a-InGaO (In:Ga = 1:1), O atom (bonded to 2 In and 1 Ga; 3.07 Å from the defect) at interstitial H (charge +1; as a hydroxyl; nearest metals Ga at 2.4 Å, In at 2.6 Å, In at 2.6 Å, In at 2.7 Å and In at 2.9 Å) / r2SCAN (remark: not checked against measurements; a learned potential made the glass; without the cell's charged background, about 0.2 eV higher per unit of positive charge; with the core hole its sign may differ) / initial-state O 1s binding-energy shift (relative to its element's mean in the defect-free film): 0.11 eV / initial-state O 1s binding-energy shift (relative to the same atom without the defect): 0.24 eV
freestanding ZrO2 membrane with (011) faces and 8 cation layers, derived from the antipolar orthorhombic Pbca polymorph, indexed on a 10.1 × 5.3 × 5.1 Å cell, with 6 H2O taken up on each face per 74 Å² cell / r²SCAN+rVV10 (remark: not checked against measurements) / surface stress along the cell's 7.32 Å edge (positive if tensile): 1.57 N/m / surface stress perpendicular to the cell's 7.32 Å edge (positive if tensile): -0.38 N/m / magnitude of the shear surface stress along the cell's 7.32 Å edge: 0.33 N/m
a-InGaO (In:Ga = 1:2), In atom (with a share of the trapped electrons; neighbours O at 2.17, 2.19, 2.20 and 2.25 Å; nearest metal In at 2.94 Å; 1.91 Å from the defect) at an O vacancy holding one H (charge -1; as H on metal; the missing O was bonded to 2 In and 1 Ga; nearest metals In at 1.9 Å, In at 1.9 Å, Ga at 1.9 Å, In at 3.3 Å and Ga at 3.5 Å) / HSE06 on r²SCAN geometries (remark: such values missed their lab check, which had only other elements; a learned potential made the glass; metals trap two of the electrons, and in HSE06 such forms are almost never as stable as charge +1) / quadrupole coupling C_Q of ¹¹⁵In: 288 MHz / field-gradient asymmetry η: 0.50
amorphous Ga-Zn oxide (Ga:Zn = 1:5), O atom (neighbours Ga at 1.81 Å (which has 4 O), Zn at 1.99 Å (4 O), Zn at 2.00 Å (4 O), Zn at 2.20 Å (5 O)), defect-free, quenched sample 1, 1 eV broadening, energy scale calibrated to ZnO's measured peak / r²SCAN with half a core hole (remark: not checked against measurements; a learned potential made the glass) / peak cross-section of the O K-edge absorption (1st of 2 peaks): 1.22 Mb / peak cross-section of the O K-edge absorption (2nd of 2 peaks): 0.43 Mb
gaseous V(vinyl)4, name: tetravinylvanadium / binary-encounter-Bethe (BEB) theory on G0W0 levels//ωB97X-D3(BJ) (remark: not checked against measurements) / peak total electron-impact ionization cross section: 26.4 Å² / electron energy at the peak of the ionization cross section: 71 eV
InGaZnO4 in a low-density amorphous state at 5.53 g/cm³, O atom (neighbours Zn at 2.03 Å (which has 4 O), In at 2.07 Å (5 O), In at 2.12 Å (5 O), In at 2.42 Å (4 O); 4.47 Å from the defect) at an O vacancy holding one H (charge 0; as H on metal; the missing O was bonded to 1 In, 1 Ga and 1 Zn; nearest metals Ga at 1.7 Å, Zn at 2.2 Å, In at 2.6 Å, Zn at 3.1 Å and Zn at 3.5 Å) / HSE06 on r²SCAN geometries (remark: not checked against measurements; a learned potential made the glass; this form is never the stable one in HSE06) / isotropic ¹⁷O hyperfine coupling: -99.0 MHz / principal ¹⁷O hyperfine value (smallest in size): -88.0 MHz / principal ¹⁷O hyperfine value (middle in size): -89.0 MHz / principal ¹⁷O hyperfine value (largest in size): -122 MHz
amorphous oxide with a metal composition of In:Ga:Zn = 3:1:1, In atom (bonded to 6 O at 2.09 to 2.36 Å), defect-free, quenched sample 5 / r²SCAN with semicore states (remark: such values missed their lab check, which had only other elements; a learned potential made the glass) / quadrupole coupling C_Q of ¹¹⁵In: -198 MHz
H2 adsorbed on Ru(10-15) precovered with 3.0 tmm per nm², 1.35 nm² cell, tmm: trimethylenemethane / optB88-vdW//rev-vdW-DF2 (remark: the same calculation in rev-vdW-DF2 missed its lab check on clean surfaces; the search may have missed a lower arrangement of the layer) / adsorption energy (negative if bound): -0.28 eV
iridium monosilicide (space group Pnma), silver diffusion by exchange with a vacancy, on Ir's site, paired with a vacancy of Ir, axes b < a < c, rich limits set by the pure elements or spontaneous vacancies, ignoring other compounds / r2SCAN (remark: this method missed its lab check; an upper bound; diffusion in real samples may be far faster) / activation energy of diffusion with equilibrium vacancies (Ir-rich): 5.06 eV / activation energy of diffusion with equilibrium vacancies (Si-rich): 3.59 eV
bimolecular oxidative-addition reaction between Ir(CH2CHCH2)(CO)2(g) and SiH4(g) producing IrH(CH2CHCH2)(SiH3)(CO)2(g) / transition-state theory with Eckart tunneling on PBE0-D3(BJ)//ωB97X-D3(BJ) (remark: the same calculation in ωB97M-V missed its lab check on rates; overstated, as the saddle lies below the reactants; may be far slower at low pressure) / log10 of the rate constant in cm³ molecule⁻¹ s⁻¹ (100 °C, high-pressure limit): -12.7 / log10 of the rate constant in cm³ molecule⁻¹ s⁻¹ (200 °C, high-pressure limit): -12.7 / log10 of the rate constant in cm³ molecule⁻¹ s⁻¹ (300 °C, high-pressure limit): -12.6 / log10 of the rate constant in cm³ molecule⁻¹ s⁻¹ (400 °C, high-pressure limit): -12.6
amorphous oxide with a metal composition of In:Ga:Zn = 2:1:1, O atom (bonded to 1 In, 1 Ga and 2 Zn; 3.09 Å from the defect) at an O vacancy (charge 0; the missing O was bonded to 3 In and 1 Zn; nearest metals In at 1.8 Å, Zn at 2.1 Å, In at 2.3 Å, In at 2.3 Å and Ga at 3.3 Å) / r2SCAN (remark: not checked against measurements; a learned potential made the glass; with the core hole its sign may differ) / initial-state O 1s binding-energy shift (relative to its element's mean in the defect-free film): -0.27 eV / initial-state O 1s binding-energy shift (relative to the same atom without the defect): 0.02 eV
hexagonal lanthanum oxide, yttrium–vacancy defect pair (Y_La–v_O), charge +1, spin 1/2, on the O site with 6 La at a mean 2.73 Å, about Cs symmetry, nucleus: Y with 6 O at 2.19 to 2.61 Å, part of the defect, 3.97 Å from the atom with the most spin / DD-PBE0 on HSE06 geometries / net spin on the atom (in its Voronoi cell): 0.106 electrons
Co(0001) (clean surface), ordered monolayer of the phosphonic acid C12H11O3P (R-PO(OH)2 → RPO3H* + ½ H2, R = biphenyl-4-yl), 4.76 molecules per nm², 2 per cell / rev-vdW-DF2 (remark: this kind of calculation missed its lab check) / monolayer thickness (from the uncoated surface's top atom to the molecules', not counting H): 11.5 Å
(0001)-oriented β-Si3N4 with 6.0 NH2 and 6.0 NH surface species per nm², band of the twist of CH2 bonded to C and Ru (mixed with the rock of CH2 bonded to C and Ru; the higher in wavenumber of 2 such; one mode per cell) at the reacting site after the step Ru(dmbd)(CO)3 → Ru(dmbd)(CO)2* + CO (dmbd = 2,3-dimethylbutadiene), 1.5 nm² cell / PBEsol (remark: such values missed their lab check in r2SCAN+rVV10; the product may have lower forms) / harmonic wavenumber: 813 cm-1
reaction Si2Cl6* → 2 SiCl3* on Si-terminated PtSi(011) (axes b < a < c) precovered with 3.8 CH3 per nm², 1.58 nm² cell / RPBE//rev-vdW-DF2 (remark: the path may rise further; only an estimate, as no saddle converged; further bonds break past the saddle) / energy of the transition state relative to the gas-phase reactant: 1.62 eV
(101) surface of α-cristobalite (SiO2) with 4.9 F nm⁻², one impact of a neutral 50 eV Ar atom, incident along the normal, on a line that passes 0.67 Å from F 0.9 Å above the top and 1.21 Å from Si 0.6 Å below the top, slab at 0 K / r²SCAN molecular dynamics (remark: not checked against measurements; one trajectory, not a mean) / kinetic energy of the reflected Ar: 2.75 eV / share of its energy that the reflected Ar keeps: 5.5 % / exit angle of the reflected Ar (from the normal): 10 degrees / scattering angle of the reflected Ar (from its incident direction): 170 degrees
short-circuited Zr(0001)/wurtzite ZnO(0001)/Zr(0001) capacitor, 8 cation planes thick, hcp Zr strained to fit the film, single domain / r²SCAN+rVV10 (remark: not checked against measurements; an interface reacted; a band edge is near the Fermi level in r2SCAN+rVV10, so carriers may spill into the film) / out-of-plane zero-field polarization of the structure in the film's middle (counted from the layered hexagonal structure): 84.9 μC/cm²
bare Pt(111), intact adsorbed AsH3, coverage 0.94 per nm² / r²SCAN on r²SCAN+rVV10 geometries (remark: at best metastable, as a reacted form is lower) / work function with the adsorbate: 4.79 eV
alpha-Al2O3 (space group R-3c), C on Al's site, net spin 1 μB at charge 0 and 0 μB at charge -1 / HSE06 (remark: it has rearranged away from the named sites; such energies were too low in their lab check) / vertical emission energy if radiative (electron capture at charge 0): 0.45 eV / vertical photoionization energy (electron release from charge -1): 5.82 eV / vertical emission energy if radiative (hole capture at charge -1): 2.30 eV / vertical photoionization energy (hole release from charge 0): 7.66 eV
the fourth transition state in the aqueous cleavage of the Si-N bond of SiF3-N(SiH3)2 (a cluster model of silicon nitride) by F⁻, 2 further explicit waters, etchant at 1 mol/L, associative path; at this point: Si-N breaks / ωB97M-V/SMD//B3LYP-D4 / Si-N Wiberg bond order (bond to the leaving group): 0.14 / intrinsic atomic orbital charge on the central Si: 2.00 e / intrinsic atomic orbital charge on the leaving N: -1.15 e
BN (space group F-43m), C on N's site next to Mg on B's site, charge -1, spin 1/2, about C3v symmetry, nucleus: N with 3 B at 1.50 Å and 1 Mg at 1.83 Å, 3.04 Å from the atom with the most spin, mean of 3 alike / PBEsol on HSE06 geometries / isotropic ¹⁴N hyperfine coupling a: 1.79 MHz / axial ¹⁴N hyperfine coupling b (A∥ = a + 2b): 1.10 MHz / quadrupole coupling eQVzz/h of ¹⁴N: -3.19 MHz / net spin on the atom (in its Voronoi cell): 0.016 electrons
amorphous HfO2 with a surface OH density of 6.7 nm⁻², surface Hf atom (bonded to 7 O, and to Cl of the adsorbate; 3.6 Å below the adsorbate-free surface's top heavy atom) beside intact adsorbed WCl6, coverage 0.84 per nm² / r²SCAN ΔSCF on r²SCAN+rVV10 geometries (remark: its lab check passed, but had no case like this; one small patch, and a learned potential made the glass; its calibration, in a metal, may not carry over; at best metastable, as a reacted form is lower; a bond of the surface opens; less sure for a transition metal in a compound) / core-level Hf 4f7/2 binding energy (from the vacuum level of the adsorbate-free surface, calibrated to one measured line): 20.96 eV
C-type yttrium oxide, diffusion of yttrium-site magnesium via yttrium vacancies, path: the lowest for long-range travel, charge -4 / PBEsol (remark: the pair may not be bound; a rival form or path lies close; not checked against measurements) / lowest principal value of the saddle's elastic dipole less the ground state's orientation average (positive if it expands the crystal): -9.7 eV / middle principal value of the saddle's elastic dipole less the ground state's orientation average (positive if it expands the crystal): -6.3 eV / highest principal value of the saddle's elastic dipole less the ground state's orientation average (positive if it expands the crystal): 4.5 eV
a-InGaO (In:Ga = 3:1), O atom (neighbours In at 2.11 Å (which has 6 O), In at 2.14 Å (5 O), In at 2.15 Å (6 O), In at 2.58 Å (7 O)), defect-free, quenched sample 7, 1 eV broadening, energy scale calibrated to ZnO's measured peak / r²SCAN with half a core hole (remark: not checked against measurements; a learned potential made the glass) / peak cross-section of the O K-edge absorption (1st of 2 peaks): 0.99 Mb / peak cross-section of the O K-edge absorption (2nd of 2 peaks): 0.97 Mb